Simulation summary

| crystal | space group | method | remark | magnetic moment [μB per atom] |
|---|---|---|---|---|
| Te3 Zr5 | #193 | r²SCAN | - | 0.0 |
| KNiCl$_{3}$ (potassium trichloronickelate(II)) | #74 | r²SCAN+U | - | 0.0 |
| N3 Nb1 Sm2 | #164 | PBE | 4f moments left out | 0.0 |
| Co9 Ga3 Ge2 Nb5 | #160 | r²SCAN | the magnetic order is undecided | 0.5 |